Simulation summary

At the collision-limit rate theory on PBE0-D3(BJ)//ωB97X-D3(BJ) level, the reaction of InCl3 with N2H4 to form In(NH2NH)Cl2 and HCl in the gas phase (remark: the same calculation in ωB97M-V missed its lab check on rates; no saddle was found, and the real rate may be far lower; the pair may be trapped as a complex) shows an upper bound on log10(k∞/cm³ molecule⁻¹ s⁻¹) at 100 °C of -22.4, an upper bound on log10(k∞/cm³ molecule⁻¹ s⁻¹) at 200 °C of -19.7, an upper bound on log10(k∞/cm³ molecule⁻¹ s⁻¹) at 300 °C of -17.8 and an upper bound on log10(k∞/cm³ molecule⁻¹ s⁻¹) at 400 °C of -16.5.
At the rev-vdW-DF2 level, an adlayer of TiCp on Al-terminated Al3Ti(110) (1.87 nm² surface supercell) (remark: not checked against measurements) shows an integral formation energy per adsorbate at 0.5 nm⁻², Ti(s)/CH4(g)/H2(g) references of 3.93 eV, an integral formation energy per adsorbate at 1.1 nm⁻², Ti(s)/CH4(g)/H2(g) references of 3.91 eV, an integral formation energy per adsorbate at 2.1 nm⁻², Ti(s)/CH4(g)/H2(g) references of 3.91 eV, an integral formation energy per adsorbate at 2.7 nm⁻², Ti(s)/CH4(g)/H2(g) references of 4.00 eV and an integral formation energy per adsorbate at 3.2 nm⁻², Ti(s)/CH4(g)/H2(g) references of 4.05 eV.
At the harmonic transition-state theory on rev-vdW-DF2 level, BHN(CH3)2(ads) → N(CH3)2(ads) + BH(ads) on Mo(321) (remark: this method missed its lab check on barriers) shows a lg(k_fwd/s⁻¹) at 200 °C of 4.8, a lg(k_fwd/s⁻¹) at 300 °C of 6.4, a lg(k_fwd/s⁻¹) at 400 °C of 7.5 and a log10(k_rev/s⁻¹) at 300 °C, per site at unit coverages of 3.2.
At the PBE0-D3(BJ)//ωB97X-D3(BJ) level, the gas-phase bond fission of SO(OH)2 yielding S(OH)2 + O (parent molecule: sulfurous acid) (remark: not checked against measurements) shows a BDE(0 K) of 4.92 eV.